Calculated properties

* vacancy-ordered double perovskite rubidium hexachlorozirconate: SevenNet-l3i5+D3(BJ) (machine-learned potential) heat of formation -2.1 eV atom⁻¹
* BiSeI (P21/m), sheet, 1 layer: rVV10 heat of formation -0.5 eV atom⁻¹